Computed values

We ran GGA-PBEsol on Ag3AuIn8 (No. 72) and found that its average DOS within approximately ±0.4 eV of the Fermi level is 0.358 states/eV per atom. When Fr3KBrCl3 (Amm2) is calculated with HSE, the K0 is 13 GPa. We ran optPBE-vdW on a two-dimensional (2D) nanosheet of ordered GeSe0.5Te0.5 (No. 11) (1L) and found that its computed band gap Eg is 0.6 eV. When a neutral Te-on-S antisite (next to 1 Nb and 2 Re) in NbReS2Te2 (Imm2) (36-atom cell) is calculated with r²SCAN, the mean radial displacement of the defect's first coordination shell (positive outward) is 0.035 Å and the largest displacement of a host atom is 0.080 Å. We ran HISS on the stannite CuZn2InS4(1 0 0) surface (13.6 Å thick film) and found that its computed smallest direct gap is 2.812 eV. When HfTi2SiC4 (No. 156) is calculated with vdW-DF-cx, the computed largest Eg near the Fermi energy is 0.666 eV and the computed energy of the lowest unoccupied state relative to the highest occupied state is 0.666 eV. We ran r²SCAN on Sn_Al (site 6 of 6) in ordered AlP0.5Sb0.5 (No. 8) (1 in every 18 substituted) and found that its computed largest Eg near the Fermi energy is 1.002 eV and its computed energy of the lowest unoccupied state relative to the highest occupied state is 0.000 eV. When the Co5Cu2(1 0 0) surface (No. 71) (6.2 Å thick film) is calculated with AM05, the work function Φ is 4.2 eV.